Calculated properties

PBEsol predicts that a Zn dopant on an In site (ZnIn) in Cu2 In1 Mn1 Se4 [I-42m, No. 121] (1/4 substitution) has a unit-cell edge length a of 5.626 Å, a cell parameter along the c axis of 11.14 Å, an average of the 4 shortest interatomic distances from the doping site of 2.450 Å and a relative change in mean atomic volume of -1.926 %.
GAM predicts that the (11-20) surface of La1 Si1 Zn1 [P-6m2, No. 187] (10.4 Å thin film) has a workfunction of 3.3 eV.
LDA gives Cd1 Mg1 S2 Se2 Zn2 [Cm, No. 8] (remark: doubtful: it includes the strain energy of another functional's geometry) a formation energy of -0.8 eV/atom.
r2SCAN gives a thin (111)-oriented layer of CmPd3 (~7 Å thick, outermost Cm replaced by Pb) a workfunction of 4.4 eV.
r2SCAN predicts that a neutral vacant Ta site (VTa) in S3 Se3 Sn2 Ta1 [P3m1, No. 156] (36 atoms per supercell) has an electronic DOS in a window of about ±0.4 eV centered on the Fermi energy of 0.164 states/eV per atom.
HSE06 gives Al1 N6 Sc5 [P-3m1, No. 164] a calculated widest DOS gap near the Fermi level E_F of 1.090 eV and a calculated HOMO-LUMO gap of 1.090 eV.
PET-OMAD-S (machine-learned potential) predicts that Be1 Hg4 Te5 [Cm, No. 8] has a mean atomic volume of 32 Å^3/atom.
PBEsol predicts that Cu1 Zr8 [I4/mmm, No. 139] has an electronic DOS in a window of about ±0.2 eV centered on the Fermi energy of 1.307 states/eV per atom, an arithmetic mean of the Voigt and Reuss shear moduli of 21.34 GPa, a Hill Young's modulus E_H of 59.69 GPa, an elastic constant C11 of 132.8 GPa, an elastic constant C12 of 82.71 GPa and an elastic constant C13 of 87.30 GPa.
r2SCAN gives a Sr dopant on a Mo site (SrMo) in A15 Mo3Ge [Pm-3n, No. 223] (1/24 substitution) an energy of substitution of 4.3 eV.
MS-PBEl gives a neutral Se antisite on the Ag site (SeAg) (site 1 of 2) in Ag2 Mg1 Se4 Te1 [Imma, No. 74] (32 atoms per supercell) (remark: doubtful) an electronic DOS in a window of about ±0.4 eV centered on the Fermi energy of 0.264 states/eV per atom.
HSE06 gives the (100) surface of Ag2 As1 Sb1 Sr1 [P4/nmm, No. 129] (9.2 Å thin film) a calculated energy band gap of 0.0 eV.
PBEsol predicts that a neutral vacant In site (VIn) in Ag6 Au1 In2 [C2/m, No. 12] (36-atom cell, μ_i = μ_i(pure element)) has a defect formation energy of 1.3 eV.
TASK gives Zn substituting for Co (site 2 of 2) in Co3Ni [I4/mmm] (1 in 24) an electronic DOS in a window of about ±0.4 eV centered on the Fermi energy of 0.824 states/eV per atom, a spin polarization near the Fermi level of -71.56 %, a total magnetization of the cell of 48.35 μ_B and a maximum spin magnetic moment on a single atom of 1.957 μ_B.
MS0 gives a neutral vacant Pt site (VPt) in Pd4 Pt1 Se8 [R-3m, No. 166] (52 atoms per supercell) (remark: doubtful) an electronic DOS in a window of about ±0.4 eV centered on the Fermi energy of 0.328 states/eV per atom.
r²SCAN+rVV10 gives a 2D form of Ge1 Ni3 Te2 [P6_3/mmc, No. 194] (1-layer slab) a formation energy of -0.2 eV/atom.
PBEsol+D3(BJ) gives the (100) surface of NaAgIn2Te4 [I-42m] (6.4 Å film) a CBM depth below vacuum of 3.8 eV.